amorphous Si3N4 with 4.3 NH2 and 4.3 NH per nm², carrying the product of Mo(C6H6)2 → Mo(C6H6)* + C6H6, reaction Mo(C6H6)* + H2 → MoH(C6H6)* + H* (with that H on an atom that held the fragment, with further changes of bonds), 1.16 nm² supercell
functional: r²SCAN+rVV10
remark: one patch of a glass that a learned potential made; the precursor's own reaction is doubtful; the slab has a lower form
qB(reacting N, TS) from Bader charge analysis: -2.19 e
qB(reacting Mo, TS) from Bader charge analysis: 1.08 e